DFT results

Sc₂Co₃Si (space group P6₃/mmc, No. 194); r²SCAN; rms vibrational amplitude of scandium along a single axis at T = 298 K: 0.077 Å; rms vibrational amplitude of cobalt along a single axis at T = 298 K: 0.070 Å; rms vibrational amplitude of silicon along a single axis at T = 298 K: 0.073 Å
Cu15Si4 (space group I-43d); r²SCAN; rms vibrational amplitude of copper along a single axis at T = 298 K: 0.094 Å; rms vibrational amplitude of silicon along a single axis at T = 298 K: 0.076 Å
YNiPb (space group Pnma, No. 62); r²SCAN; rms vibrational amplitude of yttrium along a single axis at T = 298 K: 0.094 Å; rms vibrational amplitude of nickel along a single axis at T = 298 K: 0.106 Å; rms vibrational amplitude of lead along a single axis at T = 298 K: 0.087 Å
Li₂U₃O₇(PO₄)₂ (space group I4₁/amd, No. 141); r²SCAN; rms vibrational amplitude of lithium along a single axis at T = 298 K: 0.149 Å; rms vibrational amplitude of uranium along a single axis at T = 298 K: 0.081 Å; rms vibrational amplitude of phosphorus along a single axis at T = 298 K: 0.081 Å; rms vibrational amplitude of oxygen along a single axis at T = 298 K: 0.125 Å
Cu₂As₂O₇ (copper diarsenate) (space group C2/c, No. 15); r²SCAN; rms vibrational amplitude of copper along a single axis at T = 298 K: 0.096 Å; rms vibrational amplitude of arsenic along a single axis at T = 298 K: 0.081 Å; rms vibrational amplitude of oxygen along a single axis at T = 298 K: 0.122 Å
Sr3Ca3As4P2 (space group P-62m); r2SCAN+rVV10; rms vibrational amplitude of strontium along a single axis at T = 298 K: 0.093 Å; rms vibrational amplitude of calcium along a single axis at T = 298 K: 0.097 Å; rms vibrational amplitude of arsenic along a single axis at T = 298 K: 0.096 Å; rms vibrational amplitude of phosphorus along a single axis at T = 298 K: 0.095 Å
Bi₂MgPtO₆ (space group P2₁/c, No. 14); r²SCAN; rms vibrational amplitude of bismuth along a single axis at T = 298 K: 0.075 Å; rms vibrational amplitude of magnesium along a single axis at T = 298 K: 0.077 Å; rms vibrational amplitude of platinum along a single axis at T = 298 K: 0.055 Å; rms vibrational amplitude of oxygen along a single axis at T = 298 K: 0.082 Å
CoSbS (space group P213); r²SCAN; rms vibrational amplitude of cobalt along a single axis at T = 298 K: 0.060 Å; rms vibrational amplitude of antimony along a single axis at T = 298 K: 0.062 Å; rms vibrational amplitude of sulfur along a single axis at T = 298 K: 0.066 Å
NaGaH₄ (sodium tetrahydridogallate) (space group Cmcm, No. 63); r²SCAN; rms vibrational amplitude of sodium along a single axis at T = 298 K: 0.186 Å; rms vibrational amplitude of gallium along a single axis at T = 298 K: 0.157 Å; rms vibrational amplitude of hydrogen along a single axis at T = 298 K: 0.250 Å
SrCu3Ti4O12 (space group Im-3); r²SCAN; rms vibrational amplitude of strontium along a single axis at T = 298 K: 0.063 Å; rms vibrational amplitude of copper along a single axis at T = 298 K: 0.069 Å; rms vibrational amplitude of titanium along a single axis at T = 298 K: 0.078 Å; rms vibrational amplitude of oxygen along a single axis at T = 298 K: 0.068 Å
ordered In₀.₅GaAl₀.₅O₃ (space group C2/c, No. 15); r²SCAN; rms vibrational amplitude of indium along a single axis at T = 298 K: 0.065 Å; rms vibrational amplitude of gallium along a single axis at T = 298 K: 0.063 Å; rms vibrational amplitude of aluminum along a single axis at T = 298 K: 0.065 Å; rms vibrational amplitude of oxygen along a single axis at T = 298 K: 0.073 Å
ordered In₀.₅Al₀.₅As (space group R3m, No. 160); r2SCAN+rVV10; rms vibrational amplitude of indium along a single axis at T = 298 K: 0.107 Å; rms vibrational amplitude of aluminum along a single axis at T = 298 K: 0.097 Å; rms vibrational amplitude of arsenic along a single axis at T = 298 K: 0.095 Å
CTAS (calcium tantalum aluminum silicate); r²SCAN; rms vibrational amplitude of calcium along a single axis at T = 298 K: 0.098 Å; rms vibrational amplitude of aluminum along a single axis at T = 298 K: 0.074 Å; rms vibrational amplitude of tantalum along a single axis at T = 298 K: 0.066 Å; rms vibrational amplitude of silicon along a single axis at T = 298 K: 0.072 Å; rms vibrational amplitude of oxygen along a single axis at T = 298 K: 0.093 Å
ZrAl₄C₄ (space group P3̄m1, No. 164); r²SCAN; rms vibrational amplitude of zirconium along a single axis at T = 298 K: 0.053 Å; rms vibrational amplitude of aluminum along a single axis at T = 298 K: 0.063 Å; rms vibrational amplitude of carbon along a single axis at T = 298 K: 0.062 Å
τ-manganese aluminum; r²SCAN; rms vibrational amplitude of manganese along a single axis at T = 298 K: 0.068 Å; rms vibrational amplitude of aluminum along a single axis at T = 298 K: 0.071 Å
Ba₂PbB₆O₁₂ (space group R3̄c, No. 167); r²SCAN; rms vibrational amplitude of barium along a single axis at T = 298 K: 0.114 Å; rms vibrational amplitude of lead along a single axis at T = 298 K: 0.112 Å; rms vibrational amplitude of boron along a single axis at T = 298 K: 0.115 Å; rms vibrational amplitude of oxygen along a single axis at T = 298 K: 0.134 Å
C14 FeBe₂; r²SCAN; rms vibrational amplitude of iron along a single axis at T = 298 K: 0.055 Å; rms vibrational amplitude of beryllium along a single axis at T = 298 K: 0.071 Å
RbNdS₂ (space group R3̄m, No. 166); r2SCAN+rVV10; rms vibrational amplitude of rubidium along a single axis at T = 298 K: 0.125 Å; rms vibrational amplitude of neodymium along a single axis at T = 298 K: 0.089 Å; rms vibrational amplitude of sulfur along a single axis at T = 298 K: 0.096 Å
Sr₂(SeO₄)F₂ (space group C2/c, No. 15); r²SCAN; rms vibrational amplitude of strontium along a single axis at T = 298 K: 0.100 Å; rms vibrational amplitude of selenium along a single axis at T = 298 K: 0.091 Å; rms vibrational amplitude of oxygen along a single axis at T = 298 K: 0.121 Å; rms vibrational amplitude of fluorine along a single axis at T = 298 K: 0.113 Å
Mn₂VO₅ (space group C2/c, No. 15); r2SCAN+U; rms vibrational amplitude of manganese along a single axis at T = 298 K: 0.083 Å; rms vibrational amplitude of vanadium along a single axis at T = 298 K: 0.068 Å; rms vibrational amplitude of oxygen along a single axis at T = 298 K: 0.098 Å
AlTaO4 (space group Pnc2); r²SCAN; rms vibrational amplitude of aluminum along a single axis at T = 298 K: 0.066 Å; rms vibrational amplitude of tantalum along a single axis at T = 298 K: 0.054 Å; rms vibrational amplitude of oxygen along a single axis at T = 298 K: 0.067 Å
Hf3Al2 (space group P42/mnm); r²SCAN; rms vibrational amplitude of hafnium along a single axis at T = 298 K: 0.076 Å; rms vibrational amplitude of aluminum along a single axis at T = 298 K: 0.077 Å
rock salt titanium(IV) carbide (space group Fm3̄m, No. 225); r²SCAN; rms vibrational amplitude of titanium along a single axis at T = 298 K: 0.049 Å; rms vibrational amplitude of carbon along a single axis at T = 298 K: 0.056 Å
Zn4Be3Si3O12S (space group P-43n); r²SCAN; rms vibrational amplitude of zinc along a single axis at T = 298 K: 0.078 Å; rms vibrational amplitude of beryllium along a single axis at T = 298 K: 0.075 Å; rms vibrational amplitude of silicon along a single axis at T = 298 K: 0.063 Å; rms vibrational amplitude of oxygen along a single axis at T = 298 K: 0.078 Å; rms vibrational amplitude of sulfur along a single axis at T = 298 K: 0.078 Å